Simulation summary

## orthorhombic CrYGeO5 (Pbam)
r²SCAN results
TMF: 222 K
ΘCW: -221 K
slowest spin-wave velocity vsw: 3.8 km/s

## triclinic Mg2ScMoO6 (magnesium scandium molybdenum oxide) (P1)
r2SCAN+U results
TMF: 11 K
ΘCW: 0.61 K